Crystal & Space group & System & Method & Remark & Result \\
\hline
Sc2HfCdC & P4/mmm, No. 123 & - & HSE06 & - & lowest optical-branch frequency at the BZ center (negative for an imaginary mode) 106.4 1/cm \\
W2MoAl & P42/mmc, No. 131 & - & PBEsol & - & lowest optical-branch frequency at the BZ center (negative for an imaginary mode) 125.7 1/cm; ρ_ph(300 K) in the ab plane 22.39 μΩ·cm; phonon-induced electrical resistivity in the c direction at 300 K 17.61 μΩ·cm; dimensionless electron–phonon coupling λ_el-ph 0.357; electronic MFP λ_e (T = 300 K) 6.825 nm \\
NbW3 & P4/mmm, No. 123 & - & PET-MAD-S 1.6 (machine-learned potential) & - & lowest optical-branch frequency at the BZ center (negative for an imaginary mode) 130.1 1/cm \\
MgCdSSe & R3m, No. 160 & - & r2SCAN & doubtful: the differences between the cells may be largely numerical noise or rounding & lowest optical-branch frequency at the BZ center (negative for an imaginary mode) 59.12 1/cm \\
Ga5AlAs2Sb4 & P3m1, No. 156 & on the lattice of Ga5AlP2Sb4 & PBEsol & - & lowest optical-branch frequency at the BZ center (negative for an imaginary mode) 29.67 1/cm \\
TaPd6Sn & P4/mmm, No. 123 & - & PBEsol & - & lowest optical-branch frequency at the BZ center (negative for an imaginary mode) 90.92 1/cm \\
RbSrMg4 & F-43m, No. 216 & - & PBEsol & - & lowest optical-branch frequency at the BZ center (negative for an imaginary mode) 90.90 1/cm; dimensionless electron–phonon coupling λ_el-ph 0.421; electronic MFP λ_e (T = 300 K) 6.394 nm \\
Ag3Al5 & Pmm2, No. 25 & - & PET-MAD-S 1.6 (machine-learned potential) & - & lowest optical-branch frequency at the BZ center (negative for an imaginary mode) 65.34 1/cm \\
AgHg2TlTe4 & I-42m, No. 121 & - & r2SCAN & - & lowest optical-branch frequency at the BZ center (negative for an imaginary mode) 21.48 1/cm; mean κ_lat (T = 300 K) 1.009 W/m-K; κ_L perpendicular to c at 300 K 1.039 W/m-K; κ_L,c(300 K) 0.949 W/m-K; orientation-averaged phonon thermal conductivity at 300 K for isotopically pure material 1.011 W/m-K \\
Zn2HfO4 & C2/m, No. 12 & -0.5% biaxial strain in the (010) plane & PBEsol & - & lowest optical-branch frequency at the BZ center (negative for an imaginary mode) 78.10 1/cm \\
CuCd & Pnma, No. 62 & on the lattice of PdCd & PBEsol & - & lowest optical-branch frequency at the BZ center (negative for an imaginary mode) 56.60 1/cm \\
BaIrGe & P4/nmm, No. 129 & -3% biaxial strain in the (001) plane & HSE06 & - & lowest optical-branch frequency at the BZ center (negative for an imaginary mode) 64.15 1/cm \\
ZnZr2N & R3m, No. 160 & - & PET-OMat-S (machine-learned potential) & - & lowest optical-branch frequency at the BZ center (negative for an imaginary mode) 103.4 1/cm \\
Li2ZrO3 & Cmmm, No. 65 & - & r2SCAN & - & lowest optical-branch frequency at the BZ center (negative for an imaginary mode) 221.9 1/cm \\
Al3BN2P2 & P-4m2, No. 115 & +1.6% biaxial strain in the (001) plane & r2SCAN & - & lowest optical-branch frequency at the BZ center (negative for an imaginary mode) 187.9 1/cm \\
HfTaCu & P4/nmm & - & PBEsol & - & lowest optical-branch frequency at the BZ center (negative for an imaginary mode) 64.25 1/cm \\